crystal & system & functional & remark & thermodynamic charge-state transition energy (0/-1) from the valence band top of Si$_{0.75}$Ge$_{0.25}$ [eV] & thermodynamic charge-state transition energy (0/-2) from the valence band top of Si$_{0.75}$Ge$_{0.25}$ [eV] & thermodynamic charge-state transition energy (-1/-2) from the valence band top of Si$_{0.75}$Ge$_{0.25}$ [eV] \\
\hline
Si dangling bond (backed by two Si and one O) with As in place of the Si near the interface of SiO2 on Si0.75Ge0.25(001) strained to Si & 0.8 Å into the Si0.75Ge0.25 from interface 2 & TASK & one site in one model; one charge is only metastable; the same calculation in HSE06 missed its lab check & 1.74 & 1.43 & 1.12 \\